According to DFT-LDA, a (01-13)-oriented trigonal Pt2Ti5N4 surface [P-3m1] has a WF of 3.82 eV.
At the r²SCAN level, hexagonal KCaY(PO4)2 [P64] shows a net magnetization of 0.00 μB per atom.
At the r2SCAN+rVV10 level, Cu2ThI6 [C2/m] shows a theoretical density of 5.51 g/cm^3, an E_hull (compound itself excluded from the hull) of 7 meV atom⁻¹ and a cohesion energy of 3.42 eV per atom.
At the GGA-PBEsol level, a (10-11)-oriented rhombohedral Mo3NiGe4 surface [R3] (spin-restricted) shows a γ_surf of 1.64 J/m².
At the r²SCAN level, a (1 1 2)-oriented tetragonal Sc4Ru2ZnGa surface [P4/mmm] shows an adsorption energy of the undissociated CH4 molecule with the r²SCAN meta-GGA of -0.14 eV.
At the r²SCAN level, a (2 2 1)-oriented cubic PdIn surface [Pm-3m] shows a WF of 4.40 eV.
At the HSE level, a neutral O vacancy in Bi4Ge3O12 [I-43d] (O-rich) shows a formation energy E_f of 3.39 eV.
According to r²SCAN, monoclinic Nb4Fe5Ni2Si [C2/m] has a highest magnetic moment on any atom of 2.44 μ_B, a μ0M of 0.00 T, an unsigned degree of spin polarisation at EF of 0.00 % and an energetic preference for ferromagnetism over the lowest-lying alternative ordering of -58 meV per magnetic atom.
At the r2SCAN+rVV10 level, SrCa2F6 [P-6] shows a net magnetization of 0.00 μB per atom.
According to HSE, orthorhombic Ba2AlPS2 [Pnma] has a ΔEf of -1.72 eV per atom.
At the r²SCAN level, a neutral Cu vacancy in CuScTiSe2S2 [P4122] shows a ΔM_tot per vacancy of 0.00 μ_B.
At the r²SCAN level, a (01-12)-oriented rhombohedral NiPt surface [R-3m] (slab: large) shows an O adsorption energy (r2SCAN) of 0.85 eV.